First-principles data

Calculations on MgAlTe2Br in P3m1 with r²SCAN+rVV10 yield an average volume per atom of 29.8 A^3/atom.
With HSE06, we obtain for InNaSe2 in #166 a calculated direct band gap of 2.12 eV.
With r2SCAN, we obtain for Pd4Mo in #87 a density of 11.70 g/cc, a cohesive energy per atom of 4.48 eV per atom and a density of states at the Fermi level of 0.89 per eV per atom.
With Slack's formula on r²SCAN's elastic constants, we obtain for UK2O4 in #55 a phonon thermal conductivity at T = 300 K (Slack model) of 2.1 W m⁻¹ K⁻¹.
With DD-r²SCANH with spin-orbit coupling, we obtain for WPbBa2O6 in #148 a DD-r²SCANH Eg(min. direct) − Eg(fundamental) of 0.01 eV.
With PBEsol, we obtain for HfGeS in #129 a formation enthalpy of -1.17 eV per atom.
Calculations on Pd4HgIn3 in P4/mmm with PBEsol yield a net spin moment of 0.00 μB per atom.
Calculations on Cd4CsAs2I3 in #5 with r²SCAN+rVV10 yield a formation enthalpy of -0.60 eV per atom.
Calculations on Rb2CdSnTe4 in I-42m with r²SCAN+rVV10 yield a maximum n⁷p²/(ρv) for Brillouin scattering of 2092 10⁻⁹ m² s/kg, a pressure dependence of the mean index of refraction d⟨n⟩/dP of 72.68 10⁻³ per GPa, a maximum stress-optic constant C of 74.59 per TPa and a maximum acousto-optical figure of merit n⁶p²/(ρv³) for longitudinal sound waves of 160.84 10⁻¹⁵ s³/kg.
Calculations on TlSr2N in #63 with r²SCAN+rVV10 yield a net spin moment of 0.00 μB per atom.
With PBEsol, at 300 K with vibrations, we obtain for DyBO3 in R-3c a vibrationally corrected PBEsol equilibrium volume at 300 K of 11.83 A^3/atom.
With optB86b-vdW, we obtain for GeBrCl in #31 a density of 3.67 g/cc.
With r2SCAN, we obtain for Sn2Lu2O7 in #227 a density of 8.50 g/cc, a decomposition energy (negative if stable) of -18 meV atom⁻¹ and a cohesive energy per atom of 5.98 eV per atom.
With r²SCAN+rVV10, we obtain for Li3NaI4 in #166 a density of 4.08 g/cc, a decomposition energy (negative if stable) of 6 meV atom⁻¹ and a cohesive energy per atom of 2.86 eV per atom.
Calculations on HfClF3 in #2 with rev-vdW-DF2 yield a net spin moment of 0.00 μB per atom.
Calculations on Rb2P2S6 in #71 with HSE06 yield an average volume per atom of 30.0 A^3/atom.
Calculations on TlSr2FeO5 in P4/mmm with HSE06 yield a calculated direct band gap of 1.04 eV.
With r²SCAN, of the electrons alone, at long wavelengths, we obtain for MgIn2F4 in I4/mmm an index of refraction of 2.021 and an optical anisotropy Δn of 0.105.
Calculations on Pt2BaGe2 in #129 with r2SCAN yield a density of 10.67 g/cc, a decomposition energy (negative if stable) of 46 meV atom⁻¹, a cohesive energy per atom of 5.04 eV per atom and a density of states at the Fermi level of 0.46 per eV per atom.
Calculations on TaHgS2 in #187 with r2SCAN yield a width of the transparency window above the lowest plasmon of 0.54 eV, a hyperbolic bandwidth of 0.68 eV, a C* (CIE L*C*h) of 6, a L* colour parameter of 66, a CIE a* of -1 and a b* component in CIE L*a*b* color space of 6.
Calculations on VBe2O3F3 in #4 with r2SCAN yield a net spin moment of 0.00 μB per atom.
Calculations on HfCuSiAs in P4/nmm with PBEsol yield a minimum eigenvalue of the electron-phonon resistivity tensor ρe-ph at 300 K of 12.67 μΩ cm, a resistivity anisotropy ρ_max/ρ_min of 3.75, a phonon-limited electrical resistivity at 77 K from the Ziman formula of 1.86 μΩ cm, a phonon-limited (1/ρ)(dρ/dT) at T = 300 K of 0.40 % per K, a τ_Drude(300 K) of 24.5 fs and a plasma frequency (PBEsol) of 3.45 eV.
With r2SCAN, we obtain for Li2MgF4 in Fd-3m (remark: without LO-TO splitting) a top zone-centre optical mode of 548 1/cm.
With r2SCAN, we obtain for BeCeB in #189 a density of 5.97 g/cc, a decomposition energy (negative if stable) of 407 meV atom⁻¹, a cohesive energy per atom of 4.58 eV per atom and a density of states at the Fermi level of 0.99 per eV per atom.
Calculations on PdNa2Cl4 in #83 with PBEsol yield a net spin moment of 0.00 μB per atom.
Calculations on GaSrLiN2 in #10 with r²SCAN+rVV10 yield a net spin moment of 0.00 μB per atom.
Calculations on LuOI in Pmmn with derived from perturbation theory for the dielectric response (r²SCAN) yield an in-plane birefringence Δn of 0.236.
With r2SCAN, we obtain for WOsCs2O8 in #121 a net spin moment of 0.00 μB per atom.
Calculations on Tl8B2Se6BrCl in P1 with r2SCAN yield an average volume per atom of 29.8 A^3/atom.
With r2SCAN, we obtain for Th2TcN3 in Immm an average volume per atom of 14.9 A^3/atom.
With r²SCAN, of the electrons alone, at long wavelengths, we obtain for Na3PO4 in #63 an optical anisotropy Δn of 0.001 and an index of refraction of 1.464. In the lab, Na3PO4 (P-421c) shows a refractive index of 1.508 (at 589 nm, greatest principal value).
Calculations on Li7BiO6 in R3 with DD-r²SCANH with spin-orbit coupling yield a calculated energy band gap of 5.24 eV.